Computed values

| Compound | Space group | System | Method | Lowest optical phonon at the zone centre (negative if imaginary) [cm⁻¹] |
|---|---|---|---|---|
| Ca3Mo2O7 | I4/mmm | - | CHGNet 0.3.0 (machine-learned potential) | -166.3 |
| WNb3C2N2 | #156 | - | DFT-HSE06 | 116.9 |
| UFe3B2 | P6/mmm | +4.5% biaxial strain in the (0001) plane | CHGNet 0.3.0 (machine-learned potential) | -58.88 |
| AlB2-type VB2 | P6/mmm | -2.4% biaxial strain in the (0001) plane | DFT (LDA) | 514.9 |
| LuMoO4 | #141 | - | DFT-PBEsol | -309.3 |
| MgRh2Zn3Si2 | #156 | - | PET-OMat-S (machine-learned potential) | 90.70 |
| BaLa5S8 | #82 | - | DFT-PBEsol | 71.78 |
| Cd2Hg2ZnTe5 | #119 | - | DFT-PBEsol | 19.67 |